Calculated properties

r2SCAN meta-GGA gives La2Au4Zn2GaSn (C222) a D(E) averaged from about 0.2 eV below to about 0.2 eV above EF of 0.529 states/eV per atom.